Calculations on Zn$_{6}$HfSrGe$_{3}$ (P$\bar{6}$, #174) with PET-MAD-S 1.6 (machine-learned potential) yield an atomic volume of 17.8 Å^3/atom. Calculations on AuCu3Sn4 (P2/m) (+0.8% biaxial strain in the (001) plane) with SevenNet-0 (machine-learned potential) yield an atomic volume of 20.5 Å^3/atom. With DFT (PBEsol), we obtain for Zn2SSe (Cm) (+0.5% biaxial strain in the (100) plane) an atomic volume of 20.9 Å^3/atom. With optB88-vdW, we obtain for Nb$_{3}$Ta$_{3}$Ti$_{2}$C$_{4}$ (P3m1, #156) an atomic volume of 13.8 Å^3/atom.